Simulation summary

CdO<sub>2</sub>Sr (space group No. 166)
functional: DFT (PBE)
compression modulus: 98 GPa